- orthorhombic SnAl2MgSr (space group Imm2, no. 44): r2SCAN average Bader volume per Sr atom 21.0 Å3, average Bader volume per Mg atom 7.7 Å3, average Bader volume per Al atom 26.4 Å3, average Bader volume per Sn atom 44.0 Å3
- tetragonal Ga2La2Sr (space group P4/mbm, no. 127): r2SCAN maximum local spin magnetic moment μ_spin within a sphere 0.10 μB